First-principles data

At the B2GP-PLYP-D3(BJ)//ωB97X-D3(BJ) level, gaseous Se(SiMe3) (name: (trimethylsilyl)selenium) (remark: not checked against measurements) shows an ionisation energy (vertical) of 8.65 eV, an adiabatic IE of 8.39 eV, a vertical electron affinity of 2.17 eV, an electron affinity E(optimized neutral) − E(optimized anion) of 2.40 eV and a vertical detachment energy (VDE) of the anion of 2.62 eV. According to PBE0-D3(BJ)//ωB97X-D3(BJ), gaseous TiF2(OH) (name: difluoro(hydroxo)titanium) (remark: not checked against measurements) has an ionisation energy (vertical) of 9.01 eV, an adiabatic IE of 8.61 eV, a vertical electron affinity of 0.38 eV, an electron affinity E(optimized neutral) − E(optimized anion) of 0.56 eV and a vertical detachment energy (VDE) of the anion of 0.96 eV. At the CCSD(T)//ωB97X-D3(BJ) level, gaseous SnO(OH) (name: hydroxooxotin) (remark: not checked against measurements) shows an ionisation energy (vertical) of 10.28 eV, a first adiabatic ionization energy (cation relaxes to a rearranged structure) of 8.78 eV, a vertical electron affinity of 2.69 eV, an electron affinity E(optimized neutral) − E(optimized anion) of 2.96 eV and a vertical detachment energy (VDE) of the anion of 3.17 eV. According to B2GP-PLYP-D3(BJ)//ωB97X-D3(BJ), gaseous Mg(SiH3)Cl (name: chloro(silyl)magnesium) (remark: not checked against measurements) has an ionisation energy (vertical) of 9.59 eV, an adiabatic IE of 8.85 eV, a vertical electron affinity of 0.12 eV, an electron affinity E(optimized neutral) − E(optimized anion) of 0.80 eV and a vertical detachment energy (VDE) of the anion of 1.45 eV. At the r²SCAN-D4//ωB97X-D3(BJ) level, gaseous SbPhCl2 (name: dichloro(phenyl)antimony) (remark: not checked against measurements) shows an ionisation energy (vertical) of 9.05 eV, an adiabatic IE of 8.72 eV, a vertical electron affinity of 0.58 eV, an electron affinity E(optimized neutral) − E(optimized anion) of 1.81 eV and a vertical detachment energy (VDE) of the anion of 3.22 eV. According to PBE0-D3(BJ)//ωB97X-D3(BJ), gaseous SH(OMe) (name: hydrido(methoxo)sulfur) (remark: not checked against measurements) has an ionisation energy (vertical) of 9.47 eV, an adiabatic IE of 8.73 eV, an electron affinity E(optimized neutral) − E(optimized anion) of 0.36 eV and a vertical detachment energy (VDE) of the anion of 2.32 eV. According to ωB97M-V//ωB97X-D3(BJ), gaseous PhPO3H2 (name: phenylphosphonic acid) has an ionisation energy (vertical) of 9.53 eV. According to ωB97M-V//ωB97X-D3(BJ), gaseous VOF3 (name: trifluorooxovanadium) (remark: not checked against measurements) has an ionisation energy (vertical) of 13.95 eV, an adiabatic IE of 13.01 eV and an electron affinity E(optimized neutral) − E(optimized anion) of 2.95 eV. According to ωB97M-V//ωB97X-D3(BJ), gaseous Ni(OH) (name: hydroxonickel) (remark: not checked against measurements) has an ionisation energy (vertical) of 8.47 eV, an adiabatic IE of 8.36 eV and a vertical electron affinity of 0.93 eV. According to PBE0-D3(BJ)//ωB97X-D3(BJ), gaseous RhH(PF3)3 (name: hydridotris(trifluorophosphine)rhodium) (remark: not checked against measurements) has an ionisation energy (vertical) of 8.79 eV, an adiabatic IE of 8.30 eV, a vertical electron affinity of 1.08 eV, an electron affinity E(optimized neutral) − E(optimized anion) of 1.98 eV and a vertical detachment energy (VDE) of the anion of 3.08 eV. At the PBE0-D3(BJ)//ωB97X-D3(BJ) level, gaseous AlH2(tBu) (name: (tert-butyl)dihydridoaluminium) shows an ionisation energy (vertical) of 8.79 eV and an adiabatic IE of 7.88 eV. At the ωB97M-V//ωB97X-D3(BJ) level, gaseous TaCl5(NHMe2) (name: pentachloro(dimethylamine)tantalum) (remark: not checked against measurements; far from the other functionals) shows an ionisation energy (vertical) of 10.66 eV. According to ωB97M-V//ωB97X-D3(BJ), gaseous Cu(acac) (name: (acetylacetonato)copper) (remark: not checked against measurements; the double hybrid and the other functionals disagree) has an ionisation energy (vertical) of 8.13 eV and an adiabatic IE of 7.74 eV. According to PBE0-D3(BJ)//ωB97X-D3(BJ), gaseous AlH(OH) (name: hydrido(hydroxo)aluminium) (remark: not checked against measurements) has an ionisation energy (vertical) of 8.02 eV, an adiabatic IE of 7.20 eV, a vertical electron affinity of 0.71 eV, an electron affinity E(optimized neutral) − E(optimized anion) of 0.98 eV and a vertical detachment energy (VDE) of the anion of 1.35 eV. According to CCSD(T)//ωB97X-D3(BJ), gaseous BiI2 (name: bismuth diiodide) (remark: not checked against measurements) has an ionisation energy (vertical) of 7.57 eV, an adiabatic IE of 7.68 eV and an electron affinity E(optimized neutral) − E(optimized anion) of 2.59 eV. At the ωB97M-V//ωB97X-D3(BJ) level, gaseous ZnEt(tBu) (name: (tert-butyl)(ethyl)zinc) shows an ionisation energy (vertical) of 8.18 eV.